PBEsol+D3(BJ) predicts that a sheet of In2Si2P3Br3 (remark: doubtful) has an E_vac − E_CBM of 4.08 eV.
HSE12s predicts that a (110)-oriented orthorhombic ordered Mg0.5Cd0.5Te surface (space group Pmc21) (15.8 Å film) has an E_vac − E_CBM of 3.48 eV.
DFT-HSE06 predicts that a sheet of C3NH5Br has an E_vac − E_CBM of 2.53 eV.
r2SCAN+D4 gives a (110)-oriented pyrite sodium hyperoxide surface (7.7 Å film) an E_vac − E_CBM of 3.07 eV.
As measured, GaAs (F-43m) has an electron affinity of 4 eV (single crystal, (100) face, photoemission yield spectroscopy). DFT-r2SCAN gives a (100)-oriented tetragonal gallium monoarsenide surface (space group P42/mnm) (6.9 Å film) an E_vac − E_CBM of 4.19 eV.
DFT-HSE06 gives a (100) film of PtSSi (about 9 Å thick) an E_vac − E_CBM of 4.60 eV.
GAM predicts that a (100)-oriented orthorhombic ordered InP0.5As0.5 surface (space group Pca21) (3.6 Å film) has an E_vac − E_CBM of 3.51 eV.
r2SCAN+rVV10 predicts that the (11-20) surface of B4PAs2Sb (space group R3m) (3.4 Å film) has an E_vac − E_CBM of 4.12 eV.
DFT-PBEsol predicts that a (100)-oriented orthorhombic LaMgNO surface (space group Pca21) (8.5 Å film) has an E_vac − E_CBM of 1.80 eV.
MS0 predicts that a (110)-oriented orthorhombic Fr2Pd3Te4 surface (space group Fmmm) (6.0 Å film) has an E_vac − E_CBM of 3.13 eV.
DFT (LDA) gives the (10-10) surface of ScAgSe2 (space group P-3m1) (6.7 Å film) an E_vac − E_CBM of 4.51 eV.
DFT-PBEsol gives a (11-20)-oriented rhombohedral BaF6Mo surface (space group R-3m) (7.5 Å film) an E_vac − E_CBM of 4.89 eV.